First-principles data

* Mn₅FeCr₆N₁₂ in P4/mmm, tetragonal, Vac_N⁰: r²SCAN change in net spin moment caused by a single vacancy 0.82 μB